First-principles data

Rb2NaAgTiS4 (#21), on the lattice of Rb2NaAgTiSe4 | r²SCAN | computed energy band gap 2.2 eV
ordered Ge0.125Si0.875 (#115), +1.5% biaxial strain in the (001) plane | PET-OMat-S (machine-learned potential) | volume per atom 21 Å³/atom